First-principles data

Calculations on Ag2GeO3 (P212121) (element: Ag, temperature: 500, vacancies: 0) with PET-MAD corrected by r2SCAN, by classical dynamics (remark: an upper limit) yield a log10 of Ag's tracer diffusion coefficient (or its upper limit) at 500 K in the perfect crystal, in dynamics under a potential corrected by DFT of -8.14 cm²/s and a log10 of Ag's ionic conductivity (or its upper limit) at 500 K in the perfect crystal, in dynamics under a potential corrected by DFT of -3.21 S/cm.